compound; functional; remark; result
InAs(100) with a CoCr2O4(100) overlayer, coincidence cell 2; r2SCAN+rVV10; -; "W_sep 1.64 J/m2; shortest interatomic distance across the interface 2.14 Å; interface dipole potential 1.12 eV"
SrTiO3(110) with a Bi2Al4O9(010) overlayer; r2SCAN+rVV10; -; "W_sep 0.431 J/m2; shortest interatomic distance across the interface 2.24 Å; interface dipole potential -1.00 eV"
I4/mcm Hf2Ge(112) on Fm-3m Ag(111); r2SCAN+rVV10; -; "W_sep 2.23 J/m2; shortest interatomic distance across the interface 2.62 Å; contact potential difference (CPD) -0.813 eV"
hexagonal MoTe2(0001) with a B6P(01-12) overlayer, coincidence cell 2; r2SCAN+rVV10; -; "W_sep 0.500 J/m2; shortest interatomic distance across the interface 2.42 Å; interface dipole potential 0.114 eV"
HfGeO4(103) with a trigonal Si3N4(10-10) overlayer; r2SCAN+rVV10; -; "W_sep 2.79 J/m2; shortest interatomic distance across the interface 1.59 Å; interface dipole potential 0.581 eV"
monoclinic Al2O3(100) with a NiSb(10-11) overlayer; r2SCAN+rVV10; this method failed a lab check: work of separation; W_sep 0.872 J/m2
Fm-3m Al(110) on Pmmn RuB2(100), fit 3; r2SCAN+rVV10; -; "W_sep 2.60 J/m2; shortest interatomic distance across the interface 2.20 Å; contact potential difference (CPD) -0.950 eV"
Zn(0001)/orthorhombic perovskite-type YAlO3(100); r2SCAN+rVV10; this method failed a lab check: a work of adhesion's change between two substrates; "W_sep 0.780 J/m2; work of adhesion (lesser of the work of separation and twice the metal surface energy) 0.776 J/m2; contact angle θ 69.9 °"
Si(110) with a LaSeF(10-10) overlayer; r2SCAN+rVV10; -; "W_sep 0.739 J/m2; shortest interatomic distance across the interface 1.67 Å; interface dipole potential -1.42 eV"
Ge(110) with a Nb(110) overlayer; r2SCAN+rVV10; this method failed a lab check: work of separation; W_sep 3.15 J/m2
InGa3N4(010) [wurtzite (11-20)] with a NaBr(110) overlayer; r2SCAN+rVV10; -; "W_sep 0.623 J/m2; shortest interatomic distance across the interface 2.29 Å; interface dipole potential -1.06 eV"
BaSnF6(10-10) with a triclinic HfZrO4(001) [baddeleyite (001)] overlayer; r2SCAN+rVV10; -; "W_sep 1.39 J/m2; shortest interatomic distance across the interface 2.02 Å; interface dipole potential 0.817 eV"